compound & space group & system & theory & result & experiment \\
\hline
Sr₆C & C2/m & - & r2SCAN & theoretical density 2.62 g/cc; atomisation energy per atom 2.67 eV atom⁻¹; DOS at the Fermi level 0.49 per eV per atom & - \\
Ge₂WO₇ & P2₁/c & - & r2SCAN+rVV10 & theoretical density 7.01 g/cc; energy above the lowest-energy combination of other phases 47 meV per atom; atomisation energy per atom 5.67 eV atom⁻¹ & - \\
SiB₂O₅ & P4₁22 & spin polarization neglected & r2SCAN+rVV10 & theoretical density 2.16 g/cc; atomisation energy per atom 6.66 eV atom⁻¹ & - \\
Bi₂IrSe₅ & P2₁/m & - & r2SCAN+rVV10 & theoretical density 8.16 g/cc; energy above the lowest-energy combination of other phases 37 meV per atom; atomisation energy per atom 3.67 eV atom⁻¹ & - \\
LiAgGeO₂ & P2₁/c & - & r2SCAN & theoretical density 5.41 g/cc; energy above the lowest-energy combination of other phases 80 meV per atom; atomisation energy per atom 4.27 eV atom⁻¹; DOS at the Fermi level 0.07 per eV per atom & - \\
BiNi₃O₆ & Pnma & - & r2SCAN+U+rVV10 & theoretical density 7.65 g/cc; energy above the lowest-energy combination of other phases 77 meV per atom; DOS at the Fermi level 0.19 per eV per atom & - \\
SrYSnSb₃ & Cmcm & - & r2SCAN & theoretical density 5.52 g/cc; energy above the lowest-energy combination of other phases 112 meV per atom; atomisation energy per atom 3.57 eV atom⁻¹; DOS at the Fermi level 0.11 per eV per atom & - \\
CuSnCl₃ & R-3c & - & rev-vdW-DF2 & theoretical density 3.58 g/cc; energy above the lowest-energy combination of other phases 51 meV per atom & - \\
BeP2O6 & I-42d & - & r2SCAN & theoretical density 2.53 g/cc; energy above the lowest-energy combination of other phases -98 meV per atom; atomisation energy per atom 5.55 eV atom⁻¹ & - \\
HgCd₂BeTe₄ & Pmn2₁ & - & r2SCAN+rVV10 & theoretical density 6.32 g/cc; energy above the lowest-energy combination of other phases 16 meV per atom; atomisation energy per atom 2.56 eV atom⁻¹ & - \\
Nb₄Ge₃ & P2/m & - & r2SCAN & theoretical density 8.41 g/cc; energy above the lowest-energy combination of other phases 22 meV per atom; atomisation energy per atom 5.83 eV atom⁻¹; DOS at the Fermi level 0.42 per eV per atom & - \\
BaY₃Si₂ & Pbcm & - & r2SCAN & theoretical density 4.22 g/cc; energy above the lowest-energy combination of other phases 51 meV per atom; atomisation energy per atom 4.58 eV atom⁻¹; DOS at the Fermi level 0.50 per eV per atom & - \\
Nb₃GaGe & Pmc2₁ & - & r2SCAN & theoretical density 8.37 g/cc; energy above the lowest-energy combination of other phases -5 meV per atom; atomisation energy per atom 5.71 eV atom⁻¹; DOS at the Fermi level 0.33 per eV per atom & - \\
trigonal GST-225 & - & - & vdW-DF3-opt2 & theoretical density 6.28 g/cc; energy above the lowest-energy combination of other phases 22 meV per atom; DOS at the Fermi level 0.08 per eV per atom & density = 6.35 g/cm³ (trigonal, single crystal, X-ray density) \\
La₃Rh₂Pt & C2/c & - & r2SCAN & theoretical density 9.36 g/cc; energy above the lowest-energy combination of other phases 18 meV per atom; atomisation energy per atom 5.67 eV atom⁻¹; DOS at the Fermi level 0.47 per eV per atom & - \\
TiW₂O₆ & P2₁/c & - & r2SCAN+U & theoretical density 8.37 g/cc; energy above the lowest-energy combination of other phases 7 meV per atom; DOS at the Fermi level 0.03 per eV per atom & - \\
Sn₂₄Si₁₁P & P-3 & spin polarization neglected & r2SCAN & theoretical density 4.96 g/cc; atomisation energy per atom 3.65 eV atom⁻¹; DOS at the Fermi level 0.054 per eV per atom & - \\
BaCuInF7 & C2/c & - & r2SCAN+U & theoretical density 5.25 g/cc; energy above the lowest-energy combination of other phases 10 meV per atom & - \\
aurous sulfide & Pn-3m & spin polarization neglected & r2SCAN+rVV10 & theoretical density 9.77 g/cc; atomisation energy per atom 3.60 eV atom⁻¹ & Au2S (cubic, Pn-3m): density = 11 g/cm³ (298 K) \\
Ir₃Cu₅ & P4/n & - & r2SCAN & theoretical density 14.48 g/cc; energy above the lowest-energy combination of other phases 143 meV per atom; atomisation energy per atom 4.96 eV atom⁻¹; DOS at the Fermi level 0.52 per eV per atom & - \\
Cu5MoO4 & P-1 & - & r2SCAN & theoretical density 5.92 g/cc; energy above the lowest-energy combination of other phases 155 meV per atom; atomisation energy per atom 4.48 eV atom⁻¹; DOS at the Fermi level 0.13 per eV per atom & - \\
GaV₂O₅ & C2/c & - & r2SCAN+U & theoretical density 4.40 g/cc; energy above the lowest-energy combination of other phases 112 meV per atom & - \\
BaTaAg & Cmmm & - & r2SCAN & theoretical density 7.74 g/cc; energy above the lowest-energy combination of other phases 88 meV per atom; atomisation energy per atom 4.38 eV atom⁻¹; DOS at the Fermi level 0.84 per eV per atom & - \\
triuranium silicide & Immm & spin polarization neglected & r2SCAN & theoretical density 16.49 g/cc; atomisation energy per atom 5.43 eV atom⁻¹; DOS at the Fermi level 2.272 per eV per atom & U3Si (ε, tetragonal, I4/mcm): density = 15.57 g/cm³ (298 K) \\
BaCoGaN₂ & P1 & - & r2SCAN & theoretical density 5.51 g/cc; energy above the lowest-energy combination of other phases 91 meV per atom; atomisation energy per atom 4.34 eV atom⁻¹; DOS at the Fermi level 0.05 per eV per atom & - \\
Pd₂GaAs & Pmn2₁ & - & r2SCAN & theoretical density 9.16 g/cc; energy above the lowest-energy combination of other phases 41 meV per atom; atomisation energy per atom 3.97 eV atom⁻¹; DOS at the Fermi level 0.28 per eV per atom & - \\
Cs₃Au₃Bi₂ & Cmce & - & r2SCAN & theoretical density 7.02 g/cc; energy above the lowest-energy combination of other phases -22 meV per atom; atomisation energy per atom 2.58 eV atom⁻¹ & - \\
MnFe₃In₄O₁₂ & P6₃/mmc & - & r2SCAN+U & theoretical density 6.16 g/cc; energy above the lowest-energy combination of other phases 7 meV per atom & - \\
La₂NbO₄ & P4/n & - & r2SCAN & theoretical density 6.19 g/cc; energy above the lowest-energy combination of other phases 135 meV per atom; atomisation energy per atom 6.83 eV atom⁻¹ & - \\
CoGeS4 & P1 & - & r2SCAN+rVV10 & theoretical density 3.79 g/cc; energy above the lowest-energy combination of other phases 132 meV per atom; atomisation energy per atom 3.88 eV atom⁻¹ & - \\
AlV2O4 & C2/m & - & r2SCAN+U & theoretical density 4.53 g/cc; energy above the lowest-energy combination of other phases -48 meV per atom; DOS at the Fermi level 0.06 per eV per atom & - \\
HfZrSn2O6 & R3m & - & r2SCAN+rVV10 & theoretical density 6.98 g/cc; energy above the lowest-energy combination of other phases 152 meV per atom; atomisation energy per atom 6.40 eV atom⁻¹ & - \\